Computed values

Calculations on HfFePtSi2 (I-4m2) with HSE06 yield an electronic density of states near the Fermi level (within about 0.2 eV) of 0.269 states/eV per atom.

Calculations on K2SnSeTe (P2_1/m) with PBEsol yield a computed direct gap Eg,dir of 1.130 eV.

Calculations on Ti2PtAl3 (P6_3/mmc) (biaxially strained by +2% in the (0001) plane) with PBEsol+SOC (remark: doubtful) yield a net magnetic moment μ of 0.14 μB/atom.

With r2SCAN, we obtain for TaNbRh6 (P4/mmm) (biaxially strained by -1.5% in the (001) plane) a power reflection coefficient at 589 nm of 63.45 %, a 589 nm refractive index of 5.069, an optical extinction coefficient at a wavelength of 589 nm of 4.317, a 193 nm refractive index of 0.880 and an optical extinction coefficient at a wavelength of 193 nm of 2.442.

Calculations on Mo15Sn2Se19 (R-3c) (biaxially strained by -2% in the (0001) plane) with PET-MAD-S 1.6 (machine-learned potential) (remark: without LO-TO splitting) yield a top zone-centre optical mode of 275 cm-1.

With PBEsol, we obtain for Cs2CuAuCl2Br4 (I4/mmm) a harmonic average of the effective mass of holes over crystal directions of 0.269 m_e.

With HSE06, we obtain for Cs3NbO4 (Imm2) (biaxially strained by +1.5% in the (001) plane) a longest Cs bond length in the first coordination shell of 3.186 Å and an ε⊥ (normal to the (001) plane) of -0.958 %.

Calculations on CBrN (Pmmn) with rev-vdW-DF2 yield an electron effective mass m* of 0.71 m_e.

Calculations on NaLi2AgI4 (Ama2) with PBEsol yield a bulk modulus B of 17 GPa.

With MS2, we obtain for GeSi5 (P2/c) (+3% biaxial strain in the (001) plane, other dimensions held) an electron effective mass m* of 0.30 m_e.

Calculations on WAlO4 (C2/m) (+2.4% biaxial strain in the (001) plane) with PBEsol (remark: doubtful) yield an electron effective mass m* of 2.05 m_e.

Calculations on Ir4Cu3Al (I4/mmm) with vdW-DF2 yield a volume per atom of 14.5 Å³ per atom.

With PBEsol, we obtain for bcc elemental tantalum an electronic density of states near the Fermi level (within about 0.2 eV) of 1.331 states/eV per atom and a mean magnitude of the group velocity on the Fermi surface of 6.061 10⁵ m/s.

Calculations on Mo8Zn (I4/mmm) with PET-OMat-S (machine-learned potential) yield an isotropic shear modulus μ (Hill approximation) of 77.41 GPa, an E_Hill of 207.5 GPa, a single-crystal elastic constant C11 of 307.9 GPa, a single-crystal elastic constant C12 of 174.7 GPa, a single-crystal elastic constant C13 of 151.8 GPa and a single-crystal elastic constant C33 of 375.7 GPa.

Calculations on Li2HfF6 (P312) with HSE06 yield a computed direct gap Eg,dir of 9.617 eV.

Calculations on Mg4SSe3 (Amm2) (biaxially strained by +2.4% in the (001) plane) with HSE06 yield a volume per atom of 25.6 Å³ per atom.

Calculations on Au2AsBi (I-42d) (with the lattice vectors of Tl2AsBi) with HSE06 yield a computed VBM–CBM gap of 0.00 eV.

With PET-OMat-S (machine-learned potential), we obtain for Ca2Pt2Zn (Immm) an enthalpy of formation of -0.89 eV per atom.

With r2SCAN, we obtain for Nb2TaSiGe5 (C2) an elastic Debye temperature θD of 487.0 K.

Calculations on RhFe7 (Fm-3m) with HSE06 yield a net magnetic moment μ of 2.82 μB/atom.

With TASK, we obtain for K3BAs2 (C2/c) a computed direct gap Eg,dir of 3.172 eV.

Calculations on C7H7NO2S4 (P21/c) (at 2 GPa) with r2SCAN+D3(BJ) yield a computed VBM–CBM gap of 1.42 eV.

Calculations on CaCu6Ge2 (P4/mmm) with PBEsol yield an electronic density of states near the Fermi level (within about 0.2 eV) of 0.286 states/eV per atom.

Calculations on CoAlCl6 (C2/m) with r2SCAN (remark: doubtful: it includes the strain energy of another functional's geometry) yield a ΔE relative to the C2 configuration of -0.338 meV per atom.